DFT results

## La8AsTe4S3 (space group R-3m), point defect Br_S, 1 in 6
mBEEF results
substitution energy E_sub: 1.78 eV

## silver gallate (space group Pna2_1)
PBEsol results
enthalpy of formation: -1.17 eV/atom

## VMo(110) surface (space group Fd-3m), 12.9 Å film
v2-sregTM results
work function φ: 4.76 eV

## RhTe6Cl3 (space group R-3c), neutral point defect Te_i, 40-atom cell, from the pure elements
PET-MAD-S 1.6 (machine-learned potential) results
remark: doubtful: it includes the strain energy of another functional's geometry
formation energy: 1.30 eV

## HfTa2SnSe8 (space group P2/m), neutral point defect Ta_i, 36-atom cell
optB88-vdW results
near-Fermi-level density of states (DOS, window half-width ≈ 0.4 eV): 0.308 states/eV per atom

## SnSi7 (space group P21/m), Al substituting for Sn, 12.5% Al
GFN1-xTB (tight binding) results
near-Fermi-level density of states (DOS, window half-width ≈ 0.4 eV): 0.144 states/eV per atom

## Zn2SnSiAs4 (space group I-4)
r2SCAN results
lattice parameter a: 5.740 Å
lattice constant c: 11.34 Å

## PbCo2F6 (space group P-31m), neutral point defect Co_i, 27-atom cell, from the pure elements
N12 results
remark: doubtful: it includes the strain energy of another functional's geometry
formation energy: 2.42 eV

## coloradoite (mercury(II) telluride), point defect P_Te, 1 in 16
r2SCAN results
substitution energy E_sub: 1.04 eV

## MgZnSn (space group Cmc2_1), point defect Li_Zn, 1 in 8
LDA results
near-Fermi-level density of states (DOS, window half-width ≈ 0.4 eV): 0.269 states/eV per atom

## In3Al2P4As (space group C2)
r2SCAN results
electron effective mass m*: 0.13 mₑ

## L10 VIr (space group P4/mmm), (101) surface, 17.4 Å film
r2SCAN results
calculated band gap Eg: 0.00 eV

## TiPd2Sn(100) surface (space group I4/mmm), 6.4 Å film
r2SCAN+D3(BJ)-ATM results
near-Fermi-level density of states (DOS, window half-width ≈ 0.2 eV): 0.997 states/eV per atom

## Ca2LaAl9 (space group C2/m)
r2SCAN results
lattice parameter a: 9.775 Å
length of lattice vector b: 5.644 Å
lattice constant c: 9.483 Å

## Na3Ba3PBi2 (space group P-62m)
r2SCAN results
calculated Eg^dir: 0.855 eV

## Ca3PdNi(010) surface (space group P2_1/m), 4.2 Å film
r2SCAN results
near-Fermi-level density of states (DOS, window half-width ≈ 0.2 eV): 0.598 states/eV per atom

## Ga3Al2PAs4 (space group P1), neutral point defect V_As (site 1 of 4), 30-atom cell
N12-SX results
remark: doubtful: a hybrid seldom loses a moment, so this one has probably kept a false state from its start
calculated widest DOS gap near the Fermi level EF: 0.838 eV
calculated gap between the highest occupied and lowest unoccupied levels: 0.000 eV
total spin magnetic moment of the cell: 0.000 Bohr magnetons
maximum local spin moment: 0.000 Bohr magnetons

## AuCuInSn3 (space group P3m1), point defect Bi_Sn (site 4 of 6), 1 in 18
r2SCAN+SOC results
remark: doubtful: it includes the strain energy of another functional's geometry
substitution energy E_sub: 0.26 eV

## ZrIrAs (space group Imm2), (100) surface, 4.1 Å film
r2SCAN results
γ_surf: 1.69 J m⁻²

## RbTi5Se8 (space group C2/m)
r2SCAN results
near-Fermi-level density of states (DOS, window half-width ≈ 0.4 eV): 0.658 states/eV per atom

## Mg3Pd2AuGa3 (space group P-62m), point defect In_Mg, 1 in 9
HSE06 results
substitution energy E_sub: 0.46 eV

## cubic tantalum(IV) carbide, point defect Cr_Ta, 1 in 16
HSE06 results
remark: doubtful
total spin magnetic moment of the cell: 2.172 Bohr magnetons

## Ta2NbV2N5 (space group P3m1), point defect Mo_V (site 1 of 2), 1 in 8
MACE-MPA-0 (machine-learned potential) results
substitution energy E_sub: 0.99 eV

## Zr2Ti3C5 (space group Immm)
PET-OMAD-S (machine-learned potential) results
enthalpy of formation: -0.87 eV/atom

## Sc2Pd2Ge3 (space group Cmcm)
MVS results
near-Fermi-level density of states (DOS, window half-width ≈ 0.4 eV): 0.436 states/eV per atom

## Y8Zn2In(110) surface (space group C2/m), 14.4 Å film
PBEsol results
work function φ: 2.96 eV

## TaSn4S5Se5 (space group Cm)
SG4 results
remark: doubtful: it includes the strain energy of another functional's geometry
enthalpy of formation: -0.47 eV/atom

## ScSe2 (space group P-1)
LDA results
remark: doubtful
electron effective mass m*: 0.49 mₑ

## chalcopyrite CuBSe2, zinc-on-boron substitution, 1 out of 8
PBEsol+D3 results
remark: doubtful: it includes the strain energy of another functional's geometry
substitution energy E_sub: -0.24 eV

## ordered In0.5Ga0.5As (space group Pmc2_1), neutral point defect As_Ga, 32-atom cell
HSE06 results
calculated widest DOS gap near the Fermi level EF: 0.359 eV
calculated gap between the highest occupied and lowest unoccupied levels: 0.359 eV
expt.: In0.5Ga0.5As (alloy): band gap 0.8 eV (polycrystal, 100 K, direct, n = 5e16 to 2.5e18 cm-3, photoconductivity)

## MnNiF6 (space group R-3), point defect Sn_Mn, 1 in 4
r2SCAN results
total spin magnetic moment of the cell: 17 Bohr magnetons
maximum local spin moment: 2.662 Bohr magnetons

## scandium monoselenide (space group P6_3/mmc), neutral point defect V_Sc, 32-atom cell, Sc-rich
r2SCAN results
remark: doubtful
formation energy: 0.77 eV